DFT results

According to r²SCAN, the (100) surface plane of Au<sub>3</sub>Si<sub>2</sub>Y in C2/m (top layer Si, then Au) has an outward relaxation of surface Si atoms relative to the slab center of -0.46 Å. At the r2SCAN with HSE06 band edges level, Cu<sub>i</sub> in AgCu<sub>2</sub>PSe<sub>4</sub> in I-42m (remark: further charges may be stable) shows a photoluminescence linewidth at 300 K for recombination of a valence-band hole with the defect in charge state -1 of 0.25 eV. At the r²SCAN level, V<sub>O</sub><sup>0</sup> in BiGaO<sub>6</sub>Te in P312 (O-rich chemical potentials) shows an energy of formation of 2.75 eV. At the r2SCAN+rVV10 with HSE06 band edges level, Sb on S's site in CdAlSbS in R3m (remark: further charges may be stable) shows an acceptor ionization energy (0/1−) of 0.19 eV and an E<sub>CBM</sub> - E(0/1−) of 0.86 eV. According to r²SCAN, the (110) surface plane of Ag<sub>4</sub>Sc in I4/m (top layer Ag, then Ag and Sc) has a work function Φ of 4.21 eV. According to r2SCAN with HSE06 band edges, Ta<sub>Hf</sub> in rutile hafnium(IV) oxide in P4<sub>2</sub>/mnm has an E(1+/0) - E<sub>VBM</sub> of 4.39 eV, a donor ionization energy (1+/0) of 1.24 eV, an acceptor ionization energy (0/1−) of 5.01 eV, an E<sub>CBM</sub> - E(0/1−) of 0.62 eV, an E(1−/2−) - E<sub>VBM</sub> of 5.10 eV and an E<sub>CBM</sub> - E(1−/2−) of 0.54 eV. According to r²SCAN, As on Si's site next to Se on Si's site in diamond cubic Si in Fd-3m (remark: at or just beyond a band edge in HSE06) has an E(2+/1+) - E<sub>VBM</sub> of -0.21 eV. According to r²SCAN, dilute C<sub>O</sub> in iridium(IV) oxide (IrO<sub>2</sub>) in P4<sub>2</sub>/mnm has a heat of solution ΔH<sub>sol</sub> at the solubility limit of 2.91 eV and a solute-induced volume change of 1.8 Å³ per solute atom. According to r²SCAN, a dilute solid solution of silicon in Ni<sub>2</sub>Zn<sub>20</sub>Zr in Fd-3m (remark: it replaces Zn; with a chemical potential of -0.14 eV for the replaced atom) has a solution energy referenced to the solute's elemental chemical potential of 0.25 eV. At the r²SCAN level, the (101) surface of D022 VPd3 in I4/mmm (ending in half a plane of Pd over Pd and V) shows an outward relaxation of surface Pd atoms relative to the slab center of -0.07 Å. At the r2SCAN with HSE06 band edges level, Hg<sub>Cd</sub> in CdHgO<sub>2</sub> in R-3m (assuming phase equilibrium with the bulk decomposition products) shows a defect formation energy at mid-gap of 0.64 eV. According to PBE0, the F<sub>O</sub>-V<sub>Hf</sub> associate in hafnon (hafnium(IV) silicate) (remark: v_Hf(-4) may not be converged) has a binding energy of the complex (positive = bound) for F<sub>O</sub><sup>1+</sup> + V<sub>Hf</sub><sup>4-</sup> ⇌ (F<sub>O</sub>-V<sub>Hf</sub>)<sup>3-</sup> of 2.51 eV. At the r²SCAN level, a substitutionally disordered alloy of CuSc<sub>0.9</sub>Al<sub>0.1</sub>O<sub>2</sub> in P6<sub>3</sub>/mmc shows a ΔH<sub>f</sub> of -2.55 eV atom⁻¹. According to r2SCAN+rVV10, the (102) surface of CuAuAl2Te4 in I-4 (ending in Te over CuAuAl2Te3, from the bulk band edges) has an electron affinity (EA) of 3.73 eV. According to r2SCAN+U, a random alloy of LaV0.875Sc0.125O3 in P21/c has a V/N of 12.3 Å³/atom. At the r²SCAN level, the (10-11) surface of ScAl3 in P63/mmc (ending in Al over Sc and, on the other side, ending in 2 Al over ScAl3) shows a mean specific surface energy of 1.38 J/m^2 and a mean tensile surface stress averaged over in-plane directions of 1.7 N/m. At the r²SCAN level, the (10-11) surface of V3Cr3Ga2 in R32 (ending in half a plane of V over VCrGa) shows a surface energy of 2.12 J/m^2. According to r²SCAN, the (111) surface of ErP in Fm-3m (ending in half a plane of Er over P) has a surface energy of 2.13 J/m^2. At the r2SCAN+rVV10 level, I<sub>7</sub>Ta<sub>3</sub>Te in P6<sub>3</sub>mc shows a relaxation strain of the exfoliated layer of 0.0 %, a bulk interlayer spacing of 7.01 Å and a shortest interlayer contact of 3.80 Å. According to HSE06, F on C's site next to Mg on Si's site in 4H-SiC in P63mc has a binding energy of the complex (positive = bound) for Fermi energy at the valence band edge of 2.14 eV, a binding energy of the complex (positive = bound) for Fermi energy at mid-gap of 3.38 eV, a binding energy of the complex (positive = bound) for Fermi energy at the conduction band edge of 2.32 eV and a binding energy of the complex (positive = bound) for neutral pair from neutral constituents of 5.55 eV. According to r²SCAN, the (100) surface plane of Co<sub>2</sub>GaY<sub>6</sub> in Immm (top layer Y, then Y and Y<sub>2</sub>Co<sub>2</sub>Ga) has a surface energy of 1.07 J/m^2. According to r2SCAN+rVV10 with HSE06 band edges, a vanadium-on-Ga substitution in AlBaGaTe<sub>4</sub> in P4/nbm has a luminescence band width at 300 K for capture of an electron by the defect with charge +1 of 0.26 eV. According to r²SCAN, the (101) surface plane of TaW<sub>7</sub> in P4/mmm (top layer 2 W, then 2 W and 2 W) has a work function Φ of 4.25 eV. According to r2SCAN+rVV10 with HSE06 band edges, Te<sub>Sb</sub> in Sb<sub>2</sub>Se<sub>2</sub>Te in R3m (under growth conditions most conducive to the defect, on the 3a site at (0, 0, 0)) has a defect formation energy at mid-gap of 0.55 eV.